Computed values

The (112̄0) face of PbSnTe₂ (R3̄m, #166) (thickness t = 8.9 Å) was studied in GGA-PBE, where its E_vac − E_CBM equals 3.88 eV.
Within RPBE, the (101̄1) face of hcp Rh (thickness t = 10.3 Å) is found to have a near-Fermi-level density of states (DOS, window half-width ≈ 0.2 eV) of 1.724 states/eV per atom.
Hf₂TiSi₃O₁₂ (P2, #3) was studied in GGA-PBEsol, where its average distance from Ti to its 4 nearest neighbors equals 1.804 Å and its average distance from Hf to its 4 nearest neighbors equals 1.960 Å.
Within GGA-PBEsol, the (112̄0) face of ScZnInO₄ (R3m, #160) (thickness t = 5.1 Å) is found to have an average distance from each atom to its closest neighbor of 1.959 Å, a geometric slab thickness excluding atomic radii of 3.512 Å and a smallest interatomic separation of 1.879 Å.
A W dopant on a Zr site in HfZrTi₂N₄ (Pmmm, #47) (site fraction 1/4) was studied in MACE-MPA-0 (machine-learned potential), where its substitution energy equals 2.76 eV.
Within GGA-PBEsol, the (0001) face of Ag₃Cd (P6₃/mmc, #194) (thickness t = 4.8 Å) is found to have a near-Fermi-level density of states (DOS, window half-width ≈ 0.2 eV) of 0.357 states/eV per atom.
Cd₄Hg₄Te₃SSe₄ (R3m, #160) was studied in GGA-PBE, where its mean atomic volume equals 32.5 Å³/atom.
A Pb dopant on a Ga site (site 1 of 2) in defect chalcopyrite ZnGa₂Te₄ (site fraction 1/10) was studied in DFT-LDA (remark: doubtful: it includes the strain energy of another functional's geometry), where its substitution energy equals 1.30 eV.
Within vdW-DF, the (001) face of rutile TiO₂ (P4₂/mnm, #136) (thickness t = 5.9 Å) is found to have an E_vac − E_CBM of 4.12 eV. Experiment gives TiO2 (rutile, P42/mnm) an electron affinity of 4 eV (single crystal, derived from Au barrier height, assuming effective mass 9 m0, Au Schottky barrier).
A neutral lattice vacancy in Cu (relative to the pure elements, supercell of 27 atoms) was studied in r2SCAN meta-GGA, where its formation enthalpy equals 1.05 eV. Experimentally, Cu (fcc, Fm-3m) has a vacancy formation energy of 1.24 eV (positron annihilation).
Within GGA-PBE, a neutral Al vacancy in zinc-blende AlAs (F-43m) (54-atom cell) is found to have an average outward movement of the atoms coordinating the defect site of -0.080 Å and a largest displacement magnitude among host-lattice atoms of 0.080 Å.
Within SCAN, SnGeSi₁₀ (Cm, #8) (remark: doubtful: it includes the strain energy of another functional's geometry) is found to have a formation enthalpy of 0.07 eV atom⁻¹.
The (001) face of Ni₃Ga₂Sn₂ (C2/m, #12) (thickness t = 14.7 Å) was studied in DFT-LDA, where its near-Fermi-level density of states (DOS, window half-width ≈ 0.2 eV) equals 0.407 states/eV per atom.
A 2D sheet of Ti₂CO₂ (I4̄m2, #119) (1L) was studied in GLLB-SC, where its conduction-band effective mass equals 0.50 m_0.
Within GGA-PBEsol, a neutral In interstitial in In4N3P (P-43m) (32-atom cell, from the pure elements) is found to have a formation enthalpy of 2.20 eV.
Within GGA-PBEsol, InGa₃AlAs₅ (Imm2, #44) is found to have a mean atomic volume of 23.8 Å³/atom.
The (112̄0) face of MgZnSe₂ (P3m1, #156) (thickness t = 10.4 Å) was studied in GGA-PBE, where its surface formation energy equals 0.32 J/m^2.
Within GGA-PBE, a neutral Zn vacancy in ilmenite-type ZnSnO3 (R-3) (40-atom cell, from the pure elements) is found to have a formation enthalpy of 5.94 eV.
A sheet of 1T-HfS2 (P-3m1) (3 layers) was studied in optB86b-vdW, where its E_vac − E_CBM equals 5.30 eV.
An As dopant on a S site in O1-LiTiS₂ (12.5% As doping) was studied in GGA-PBEsol, where its lattice parameter along the a axis equals 3.415 Å, its lattice parameter c equals 6.217 Å, its avg. dopant–NN distance (6 neighbors) equals 2.544 Å and its per-atom volume change ΔV/V0 equals 2.224 %.
Within GGA-PBE, the (110) face of B3 AlP (thickness t = 5.8 Å) (remark: doubtful: it includes the strain energy of another functional's geometry) is found to have a surface formation energy of 0.95 J/m^2.
Within DFT-LDA, In₅GaP₆ (Pm, #6) is found to have a formation enthalpy of -0.24 eV atom⁻¹.
WMnAs (P4/nmm) was studied in GGA-PBE, where its K0 equals 207 GPa.
A Mn dopant on a Cd site in NaCdO₂ (R3̄m, #166) (25% Mn doping) was studied in r2SCAN meta-GGA (remark: doubtful), where its near-Fermi-level density of states (DOS, window half-width ≈ 0.4 eV) equals 0.401 states/eV per atom and its spin polarization P close to the Fermi level equals 74.78 %.